amorphous InGaZnO4 of low density (5.24 g/cm³), O atom (neighbours Ga at 1.82 Å (which has 4 O), Zn at 1.94 Å (3 O), Zn at 1.96 Å (4 O); 2.62 Å from the defect) at interstitial H (charge -1; as H on metal; nearest metals Zn at 1.7 Å, Zn at 1.8 Å, Zn at 2.9 Å, In at 3.0 Å and Ga at 3.6 Å)
functional: LAK ΔSCF on r²SCAN geometries
remark: not checked against measurements; a learned potential made the glass; usually not the lowest form at this charge; includes a lasting rearrangement of the glass; without the cell's charged background, about 0.2 eV higher per unit of positive charge
oxygen 1s core-level binding energy minus its mean value in the film without defects: -0.71 eV

a-InGaO (In:Ga = 2:1), In atom (neighbours O at 2.07, 2.13, 2.19, 2.20 and 2.25 Å; H at 1.85 Å; nearest metal In at 3.13 Å; 1.85 Å from the defect) at interstitial H (charge -1; as H on metal; nearest metals In at 1.9 Å, Ga at 2.4 Å, In at 2.6 Å, Ga at 2.9 Å and In at 3.0 Å)
functional: r²SCAN
remark: such values missed their lab check, which had only other elements; a learned potential made the glass; usually not the lowest form at this charge
¹¹⁵In quadrupole coupling C_Q (eQV_zz/h): -121 MHz
EFG asymmetry parameter η: 0.53

wurtzite AlN alloyed with Sr and Sn at 8.33% and 8.33% of the cation sites, respectively, 0 GPa, Al$_{40}$Sr$_{4}$Sn$_{4}$N$_{48}$ quasirandom supercell, single configuration
functional: HSE06
static k value perpendicular to the c-axis at fixed strain: 8.77
static relative permittivity ε$_{r}$ along c at constant strain: 10.94

atomic H adsorbed on Ru(10-15) precovered with 5.9 C2H5 per nm², 1.35 nm² cell
functional: r²SCAN+rVV10//rev-vdW-DF2
remark: the same calculation in rev-vdW-DF2 missed its lab check on clean surfaces; the layer rearranges into a lower form than its reference; the search may have missed a lower arrangement of the layer
ΔE$_{f}$ (vs. H$_{2}$(g)): -0.72 eV
ΔΔE_ads vs. clean surface (positive = weaker binding): 0.04 eV

intermediate in the aqueous cleavage of the Si-C bond of Si(OSiH3)3-CH3 (a cluster model of a low-k organosilicate) by water, 3 further explicit waters, in pure water, associative path; at this point: adduct
functional: ωB97M-V/SMD//B3LYP-D4
remark: a structure keeps a stray imaginary mode
Si-C WBO (bond to leaving group): 0.78
intrinsic atomic orbital (IAO) charge on the Si center: 1.77 e
intrinsic atomic orbital (IAO) charge of the departing carbon: -0.92 e

non-crystalline In–Ga–Zn oxide with [In]:[Ga]:[Zn] = 1:3:2, O atom (bonded to 2 Ga and 1 Zn at 1.79 to 2.24 Å), no defects, quench #3
functional: r²SCAN
remark: such values missed their lab check; a learned potential made the glass; the sign means little, as η is near 1
oxygen-17 quadrupolar coupling C_Q: -5.55 MHz
EFG asymmetry parameter η: 0.90

gas-phase dissociative electron attachment e⁻ + c-C4H3F5 → C4H3F4⁻ (SMILES F[C]1CC(F)C1(F)F) + F, parent molecule: 1,1,2,2,3-pentafluorocyclobutane
functional: B2GP-PLYP-D3(BJ)//ωB97X-D3(BJ)
remark: not checked against measurements
E$_{th}$ (thermochemical, 0 K): 3.55 eV

the reaction CH3C(O)NCH2* + O* → CH3C(O)NCH* + OH* on Co(0001)
functional: harmonic transition-state theory on RPBE//rev-vdW-DF2
log10 of the forward reaction rate per site in s⁻¹ at unit coverages and 200 °C: 2.4
log10 of the forward reaction rate per site in s⁻¹ at unit coverages and 300 °C: 4.3
log10 of the forward reaction rate per site in s⁻¹ at unit coverages and 400 °C: 5.6
log10 of the backward rate constant in site⁻¹ s⁻¹ at 300 °C and unit coverages: 6.1